Simulation summary

Compound & Case & Method & Remark & Thermochemical threshold E$_{th}$(0 K) [eV] \\
\hline
the gas-phase dissociative ionization e⁻ + SnCl → Sn + Cl⁺ + 2 e⁻ & - & r²SCAN-D4//ωB97X-D3(BJ) & not checked against measurements; an atom's spin-orbit lowering may be too small & 16.98 \\
gas-phase ion-pair formation e⁻ + InHMe → InH⁺ + CH3⁻ + e⁻ & - & ωB97M-V//ωB97X-D3(BJ) & not checked against measurements & 9.12 \\
electron-impact ion-pair formation from gas-phase InF$_{3}$(C$_{2}$H$_{4}$) producing InF$_{3}$⁻ and C$_{2}$H$_{4}$⁺ & - & B2GP-PLYP-D3(BJ)//ωB97X-D3(BJ) & not checked against measurements & 8.57 \\
gas-phase ion-pair formation e⁻ + Ge(OH)(hfac) → Ge(hfac)⁺ + OH⁻ + e⁻ & hfac: hexafluoroacetylacetonato & B2GP-PLYP-D3(BJ)//ωB97X-D3(BJ) & not checked against measurements & 9.15 \\
dissociative electron ionisation of an isolated GeClBr$_{3}$ molecule into GeBr$_{3}$⁺, atomic chlorine and 2 outgoing electrons & - & ωB97M-V//ωB97X-D3(BJ) & not checked against measurements & 11.77 \\
gas-phase dissociative ionization e⁻ + ZrEtCl → ZrEt + Cl⁺ + 2 e⁻ & - & B2GP-PLYP-D3(BJ)//ωB97X-D3(BJ) & not checked against measurements; a ground state's spin is unsure & 18.22 \\
reaction VOCl$_{2}$(g) + e⁻ → VOCl(g) + Cl⁻(g) & - & B2GP-PLYP-D3(BJ)//ωB97X-D3(BJ) & not checked against measurements & 0.76 \\
appearance of I⁺ from gaseous MgI$_{2}$ under electron impact (co-products: MgI + 2 e⁻) & - & B2GP-PLYP-D3(BJ)//ωB97X-D3(BJ) & not checked against measurements & 13.59 \\
gas-phase ion-pair formation e⁻ + RhCp(OH2) → RhCp⁻ + H2O⁺ + e⁻ & - & PBE0-D3(BJ)//ωB97X-D3(BJ) & not checked against measurements & 12.32 \\
gas-phase dissociative electron attachment e⁻ + PMe3 → PMe2⁻ + CH3 & - & CCSD(T)//ωB97X-D3(BJ) & not checked against measurements & 2.48 \\
dipolar dissociation (DD) channel e + SO$_{2}$H$_{2}$ → H⁻ + [HSO$_{2}$]⁺ + e (gas phase, rearranged cation) & - & ωB97M-V//ωB97X-D3(BJ) & not checked against measurements & 9.95 \\
gas-phase dissociative ionization e⁻ + RhCp(CNMe) → Rh(CNMe) + Cp⁺ + 2 e⁻ & CNMe: methyl isocyanide & B2GP-PLYP-D3(BJ)//ωB97X-D3(BJ) & not checked against measurements; a ground state's spin is unsure & 11.13 \\
the gas-phase dissociative ionization e⁻ + HfCl3(NH2) → HfCl3⁺ + NH2 + 2 e⁻ & - & CCSD(T)//ωB97X-D3(BJ) & not checked against measurements & 12.43 \\
gas-phase ion-pair formation e⁻ + HfCl(NMe2) → Hf(NMe2)⁺ + Cl⁻ + e⁻ & - & r²SCAN-D4//ωB97X-D3(BJ) & not checked against measurements; the spin-orbit correction may lower a closed shell slightly too much & 7.65 \\
electron-induced fragmentation of a free Hf(NCO) molecule into a singly charged hafnium cation, neutral NCO and 2 outgoing electrons & - & CCSD(T)//ωB97X-D3(BJ) & not checked against measurements; an atom's spin-orbit lowering may be too small & 11.75 \\
dissociative electron ionisation of an isolated IrO$_{2}$I$_{2}$ molecule into IrOI$_{2}$⁺, atomic oxygen and 2 outgoing electrons & - & ωB97M-V//ωB97X-D3(BJ) & not checked against measurements; a ground state's spin is unsure & 12.30 \\